Calculated properties

Q: What does HSE06-D3(BJ)//r²SCAN+rVV10 with a ωB97M-V cluster correction give for the etch step (*O)4Si + HF(g) + HF(g) → (*O)3SiF + *OH + HF(g) (HF breaking the Si-O back bond, with a second HF as the proton's relay) on bare α-quartz SiO2(0001), closed by siloxane bridges (1.44 nm² cell) (remark: r2SCAN+rVV10 missed its lab check on barriers; a higher saddle may lie on the way; a lower path may exist)?
A: The E$_{a}$ (from the adsorbed state) is 3.04 eV, the TS energy relative to isolated reactants is 2.41 eV and the reverse barrier from the adsorbed products is 3.11 eV.

Task: estimate the DD-PBE0 result for substitutional N at the O site in low-density amorphous InGaZnO$_{4}$ (ρ = 4.75 g/cm³) (at an O site originally bonded to Ga at 1.80 Å, Zn at 1.91 Å, Zn at 2.10 Å) (remark: a learned potential made the glass; not checked against measurements, and a related check on crystals missed; one site in one model).
Answer: energy change on filling the oxygen vacancy from ½N$_{2}$ (charge 0 before and -1 after, Fermi level at the conduction band edge, negative if favourable) 0.05 eV and energy change on filling the oxygen vacancy from ½N$_{2}$ (charge +2 before and -1 after, Fermi level at the conduction band edge, negative if favourable) -3.27 eV